Simulation summary

Crystal & Symmetry & Case & Method & Remark & Result & measured \\
\hline
Ga$_3$NPAs & P3m1 & neutral hydrogen at an interstitial site (H$_{\mathrm{i}}$), 48-atom cell & HSE06 & - & theoretical gap between filled and empty levels 0.000 eV & - \\
barium molybdate (BaMoO$_4$) & I4$_1$/amd & tungsten replacing molybdenum (W$_{\mathrm{Mo}}$), 1 in 8 & PBEsol & - & theoretical widest gap near the Fermi level 3.966 eV; theoretical gap between filled and empty levels 3.966 eV & undoped BaMoO4 (scheelite, I41/a): optical gap 4.5 eV (powder, ball-milled 5 h at 500 rpm, crystallite size 24 nm, UV-Vis absorption) \\
intermetallic LuFe$_2$ & P6$_3$/mmc & neutral hydrogen at an interstitial site (H$_{\mathrm{i}}$), 36-atom cell, Fe-rich & r²SCAN & doubtful: it includes the strain energy of another functional's geometry & formation energy -0.15 eV & - \\
Mg$_2$RuH$_6$ (magnesium ruthenium hydride) & Fm$\bar{3}$m & (1 1 1) slab, 3.8 Å film & r²SCAN & - & theoretical smallest direct gap 3.817 eV & - \\
Hf$_2$ZrSnS$_8$ (hafnium zirconium tin sulfide) & C2/m & nanosheet, 3 layers & r2SCAN+D3(BJ) & - & electron affinity 5.59 eV & - \\
BeCdHg$_6$Se$_8$ (beryllium cadmium mercury selenide) & P$\bar{4}$2m & neutral vacant selenium site (Va$_{\mathrm{Se}}$) (next to 1 Cd and 3 Hg), 32-atom cell & HSE06 & - & theoretical widest gap near the Fermi level 1.106 eV; theoretical gap between filled and empty levels 1.106 eV & - \\
intermetallic Ti$_2$Ta$_4$Nb & P$\bar{1}$ & neutral tantalum antisite on the titanium site (Ta$_{\mathrm{Ti}}$), 35-atom cell, from the pure elements & PET-MAD-S 1.6 (machine-learned potential) & - & formation energy -0.06 eV & - \\
intermetallic Mg$_5$Sc$_6$Al & Cmmm & neutral vacant scandium site (Va$_{\mathrm{Sc}}$) (next to 1 Al, 7 Mg and 6 Sc), 36-atom cell, from the pure elements & LDA & doubtful: it includes the strain energy of another functional's geometry & formation energy 1.42 eV & - \\